* a single Pt adatom on Cu(111) under 3% of biaxial tension: r²SCAN+rVV10 distance to the nearest Cu atom (at its lowest site) 2.40 Å, height above the clean surface's outermost atom (at its lowest site) 1.78 Å, Bader charge (at its lowest site) -0.51 e, magnitude of its Hirshfeld spin moment (at its lowest site) 0.00 μB, energy in the hcp hollow less that in the fcc hollow 0.064 eV